First-principles data

tetragonal V3Au2 (I4/mmm, #139), (001) surface plane by DFT-r2SCAN -> E_surf 1.2 J/m^2
Heusler Co2TiSn (Fm-3m), (331) surface by DFT-r2SCAN -> E_surf 2.2 J/m^2